DD-PBE0 on HSE06 geometries predicts that interstitial vanadium (V, which isn't a vacancy) in diamond cubic Si (space group Fd-3m) (charge +1, spin 2, about D2d symmetry, nucleus: Si with 4 Si at 2.35 to 2.41 Å and 1 V at 2.74 Å, 2.74 Å from the atom with the most spin, mean of 4 alike) (remark: the ground state is unsure; the isotropic part lacks core polarization) has an isotropic ²⁹Si hyperfine coupling a of 4.21 MHz and an axial ²⁹Si hyperfine coupling b (A∥ = a + 2b) of -2.29 MHz.